Crystal  Symmetry  System  Theory  Remark  Substitution energy [eV]
Pd$_2$Ge  I4/mmm, tetragonal  Bi$_{\mathrm{Ge}}$, 1/8 substitution  MACE-MPA-0 (machine-learned potential)  doubtful: it relaxed to a cell whose proportions differ from the given one's by over 8%  1.4